- CuScOSe [P4/nmm]: r2SCAN meta-GGA Se 4p orbital occupancy per atom 4.9, DOS-weighted average of E − E_VBM over occupied Se 4p states -3.62 eV
- LaMg2In2 [I4/mmm]: r2SCAN meta-GGA La 5d orbital occupancy per atom 2.1, normalized first moment of the occupied La 5d projected density of states about E_F -1.68 eV, La 4f orbital occupancy per atom 0.1, normalized first moment of the occupied La 4f projected density of states about E_F -1.13 eV, In 5s orbital occupancy per atom 1.3, normalized first moment of the occupied In 5s projected density of states about E_F -5.87 eV
- RbLiScF5 [C2/c]: r2SCAN meta-GGA Rb 4p orbital occupancy per atom 6.0, DOS-weighted average of E − E_VBM over occupied Rb 4p states -6.25 eV, Sc 3d orbital occupancy per atom 1.0, DOS-weighted average of E − E_VBM over occupied Sc 3d states -1.82 eV, F 2p orbital occupancy per atom 5.7, DOS-weighted average of E − E_VBM over occupied F 2p states -1.03 eV
- C6H10N18O4 [P21/c]: r²SCAN+rVV10 C 2p orbital occupancy per atom 2.2, DOS-weighted average of E − E_VBM over occupied C 2p states -5.55 eV, H 1s orbital occupancy per atom 0.5, DOS-weighted average of E − E_VBM over occupied H 1s states -6.71 eV, O 2p orbital occupancy per atom 4.4, DOS-weighted average of E − E_VBM over occupied O 2p states -3.39 eV
- NaAlP2S6 [Fdd2]: r2SCAN meta-GGA Al 3p orbital occupancy per atom 1.7, P 3p orbital occupancy per atom 2.9, S 3p orbital occupancy per atom 4.6, DOS-weighted average of E − E_VBM over occupied S 3p states -2.14 eV
- C10H16O5 [P-1]: r²SCAN+rVV10 C 2p orbital occupancy per atom 2.7, DOS-weighted average of E − E_VBM over occupied C 2p states -4.47 eV, H 1s orbital occupancy per atom 0.7, DOS-weighted average of E − E_VBM over occupied H 1s states -4.83 eV, O 2p orbital occupancy per atom 4.6, DOS-weighted average of E − E_VBM over occupied O 2p states -3.96 eV
- Ru2GaSn [Fm-3m]: r2SCAN meta-GGA Ru 4d orbital occupancy per atom 7.6, normalized first moment of the occupied Ru 4d projected density of states about E_F -2.06 eV, Ga 4s orbital occupancy per atom 1.0, normalized first moment of the occupied Ga 4s projected density of states about E_F -7.38 eV, Ga 4p orbital occupancy per atom 2.0, normalized first moment of the occupied Ga 4p projected density of states about E_F -4.09 eV
- Cu(IO3)2 [P21/m]: r²SCAN+rVV10 Cu 3d orbital occupancy per atom 9.2, DOS-weighted average of E − E_VBM over occupied Cu 3d states -2.18 eV, I 5p orbital occupancy per atom 2.2, DOS-weighted average of E − E_VBM over occupied I 5p states -5.98 eV, O 2p orbital occupancy per atom 4.9, DOS-weighted average of E − E_VBM over occupied O 2p states -3.47 eV